DFT results

Cu2Au10Ca (P-1), neutral point defect Va_Cu, 26-atom simulation cell, with respect to the elemental phases by PET-MAD-S 1.6 (machine-learned potential) → formation energy 0.67 eV
Ti6WIr5 (Cmmm), neutral Ir vacancy (site 1 of 3), 36-atom cell, from the pure elements by HSE06 hybrid DFT (remark: doubtful: it includes the strain energy of another functional's geometry) → formation energy 2.15 eV
ordered PtS0.25Se1.25Te0.5 (P1), neutral point defect Se_Pt (site 4 of 4), 24-atom simulation cell, with respect to the elemental phases by rev-vdW-DF2 (remark: doubtful: it includes the strain energy of another functional's geometry) → formation energy 1.55 eV
Ga6NiCa (P4/mmm), neutral point defect Va_Ga (5-fold site), 32-atom simulation cell, with respect to the elemental phases by r2SCAN meta-GGA → formation energy 0.85 eV
In3Ag2RhLa3 (P31m), neutral point defect Va_Ag, 27-atom simulation cell, with respect to the elemental phases by r2SCAN meta-GGA → formation energy 0.86 eV
SnGa2Co2 (P-3m1), neutral point defect Va_Ga, 30-atom simulation cell, with respect to the elemental phases by OFR2 (remark: doubtful: it includes the strain energy of another functional's geometry) → formation energy 2.18 eV
Nb12TaSb3 (Pmmm), neutral point defect Va_Nb (site 1 of 5), 32-atom simulation cell, with respect to the elemental phases by PET-OMat-S (machine-learned potential) → formation energy 2.86 eV
ordered Ta1.5Nb0.5Mo (P4/mmm), neutral point defect Va_Mo, 24-atom simulation cell, with respect to the elemental phases by r2SCAN meta-GGA → formation energy 3.36 eV
BiAl2SbO8 (Cmmm), neutral point defect Va_Al, 24-atom simulation cell, with respect to the elemental phases by SevenNet-l3i5 (machine-learned potential) → formation energy 12.30 eV
Cs2Pt2NiSe4 (Fmmm), neutral Ni vacancy, 36-atom cell, from the pure elements by r2SCAN meta-GGA → formation energy 1.57 eV
ordered W0.5Mo0.5GeSi (Amm2), neutral point defect Ge_Si (next to 3 Ge, 3 Mo, 2 Si and 2 W), 36-atom simulation cell, with respect to the elemental phases by r²SCAN+SOC (remark: doubtful: it includes the strain energy of another functional's geometry) → formation energy 0.57 eV
MgRuNiAl (F-43m), neutral Mg-on-Ni antisite, 32-atom cell, from the pure elements by MACE-MPA-0 (machine-learned potential) → formation energy 0.81 eV
Ru3Ta2 (I4/mmm), neutral point defect Va_Ta, in the ruthenium-rich limit, using a cell of 25 atoms by r2SCAN meta-GGA → formation energy 2.30 eV
InGa3As4 (Pm), neutral In interstitial, 32-atom cell, from the pure elements by PBEsol+D3 (remark: doubtful: it includes the strain energy of another functional's geometry) → formation energy 1.98 eV
NbZr3Hf3N8 (R-3m), neutral point defect Va_Zr, 30-atom simulation cell, with respect to the elemental phases by r2SCAN meta-GGA → formation energy 3.19 eV
CuAgAuY3Mg3 (P3), neutral point defect Ag_i, 27-atom simulation cell, with respect to the elemental phases by r²SCAN+SOC (remark: doubtful: it includes the strain energy of another functional's geometry) → formation energy 1.34 eV
Ga5ZnY (P4/mmm), neutral point defect Y_i, 28-atom simulation cell, with respect to the elemental phases by DFT-LDA (remark: doubtful: it includes the strain energy of another functional's geometry) → formation energy -2.88 eV
LiInRh4O8 (F-43m), neutral O vacancy (next to 1 In and 3 Rh), 28-atom cell, from the pure elements by DFT (PBEsol) → formation energy 2.31 eV
AlGa2AgSc4 (R-3m), neutral point defect Va_Ag, 32-atom simulation cell, with respect to the elemental phases by mBEEF (remark: doubtful: it includes the strain energy of another functional's geometry) → formation energy 1.25 eV
PtRh3Te8 (C2/m), neutral point defect Rh_Te (site 1 of 3), 36-atom simulation cell, with respect to the elemental phases by r²SCAN+SOC (remark: doubtful: it includes the strain energy of another functional's geometry) → formation energy 2.54 eV
Al7P3As3Sb (Imm2), neutral point defect Va_As (site 3 of 3), 28-atom simulation cell, with respect to the elemental phases by PET-OMat-S (machine-learned potential) → formation energy 3.61 eV
W5Ta3C3N5 (Pm), neutral point defect Va_C (next to 3 Ta and 2 W), 32-atom simulation cell, with respect to the elemental phases by DFT (PBEsol) → formation energy 0.87 eV
ScLiC2O6 (R-3), neutral point defect C_i, 30-atom simulation cell, with respect to the elemental phases by HSE06 hybrid DFT → formation energy 4.64 eV
NiCo8Zr3 (Cm), neutral point defect Va_Co (site 3 of 4), 36-atom simulation cell, with respect to the elemental phases by r2SCAN meta-GGA → formation energy 2.00 eV